formula, space group, system, method, remark, result
Heusler FeCo2Ga, -, -, PBEsol+DMFT, -, largest local d moment surviving at long times in the paramagnet 2.600 μB; largest unscreened (instantaneous) d-shell local moment 2.801 μB
In4MnPd5, P4/mmm, -, r2SCAN meta-GGA, not the ground state, electronic DOS in a window of about ±0.2 eV centered on the Fermi energy 0.364 states/eV per atom; near-E_F spin polarization -5.58 %; polycrystalline shear modulus in the Voigt-Reuss-Hill approximation 33.44 GPa; Young's modulus (Voigt–Reuss–Hill average) 92.60 GPa; elastic modulus C11 152.8 GPa; elastic modulus C12 123.1 GPa
tetragonal Ti4CoCu8Al3, P4/mmm, "under biaxial strain of +1.6% in the (001) plane, other dimensions fixed", HISS, -, calculated energy band gap 0.0 eV
monoclinic Co4Pt3Mn2, C2/m, -1.2% biaxial strain parallel to (001), DFT (PBEsol), -, longest Pt–X distance (X = first-shell neighbor) 2.708 angstrom; strain along the (001) plane normal 1.234 %
tetragonal PtCuAl6, P4/mmm, -, DFT (PBEsol), -, ΔH_f -0.3 eV per atom
triclinic Sb4As2SeS2, P1, ordered P1 structure, r2SCAN meta-GGA, doubtful: it includes the strain energy of another functional's geometry, ΔH_f -0.1 eV per atom
Sn2Ge3S5, Immm, -, DFT-LDA, doubtful: it includes the strain energy of another functional's geometry, ΔH_f -0.4 eV per atom
tetragonal MgZr2Mo, P4/mmm, +2.25% [001] uniaxial strain, r2SCAN meta-GGA, -, average volume per atom 21 Å^3/atom
tetragonal SmRuGe, P4/nmm, -, HSE06 hybrid DFT, -, calculated energy band gap 0.0 eV
Co4Pd5PtNi2, P1, P1 order with 25% unlike pairs, HSE06 hybrid DFT, "doubtful: the cells may be in different spin or electronic states, so their differences needn't come from the stated change", electronic DOS in a window of about ±0.4 eV centered on the Fermi energy 0.291 states/eV per atom; near-E_F spin polarization -22.60 %; maximum local spin moment 2.265 μB
orthorhombic Zr2ZnAl, Pmmm, -, r2SCAN meta-GGA, -, ΔH_f -0.4 eV per atom
orthorhombic Ti2Rh3, Immm, -, DFT (PBEsol), -, average volume per atom 14 Å^3/atom